Computed values

Bi2TaTi (P-1, #2) was studied in r2SCAN+rVV10, where its mean atomic volume equals 22 Å3/atom. Within HSE06, K9Sr2Si3O12(NO3) (R3) is found to have a computed E_g of 2.6 eV. the (311) SnScLi surface (F-43m, #216) was studied in r2SCAN, where its surface formation energy equals 0.7 J m⁻². SnS3 (P-1, #2) was studied in r2SCAN+rVV10, where its computed minimum direct energy gap equals 1.19 eV. TaCu2O4 (P-1, #2) was studied in r2SCAN, where its computed E_g equals 0.4 eV. Within r2SCAN+U, RuAu2O6 (P-4n2, #118) is found to have a net magnetic moment μ of 0.0 Bohr magnetons per atom. TlFeO2 (P-62c) was studied in r2SCAN, where its density equals 5.99 g/cc, its energy relative to competing phases equals 81 meV/atom and its cohesive energy equals 4.38 eV/atom. Within HSE06, IrFe2MnO6 (P1, #1) is found to have a maximum on-site magnetic moment of 3.90 Bohr magnetons, a saturation magnetisation μ_0M_s of 0.45 T and an energy advantage of parallel spin alignment over the best alternative arrangement of -111 meV per magnetic atom. Within r2SCAN, BeNiW (Pnma, #62) is found to have a density of 12.71 g/cc, an energy relative to competing phases of 119 meV/atom, a cohesive energy of 5.66 eV/atom and a density of states at the Fermi energy of 0.46 per eV per atom. Within PBEsol, Zn3Ti2Si (Fmmm, #69) is found to have a net magnetic moment μ of 0.0 Bohr magnetons per atom. Within r2SCAN, the (001) Mo4NbZr3N8 surface (Pm, #6) is found to have a surface formation energy of 2.2 J m⁻². Within r2SCAN, the (310) Ru3PaB surface (Pm-3m, #221) is found to have a WF of 4.1 eV. MgHgNi2O4 (P-3m1) was studied in r2SCAN+U, where its maximum on-site magnetic moment equals 1.68 Bohr magnetons, its saturation magnetisation μ_0M_s equals 0.00 T and its energy advantage of parallel spin alignment over the best alternative arrangement equals -4 meV per magnetic atom. HfNbNi2 (P4/nmm) was studied in r2SCAN, where its net magnetic moment μ equals 0.0 Bohr magnetons per atom. The (010) surface of CuMnS4 (P21/c) was studied in r2SCAN, where its surface formation energy equals 0.3 J m⁻². Within r2SCAN, HfCrP (Pnma) is found to have a formation energy from the elements of -0.9 eV/atom.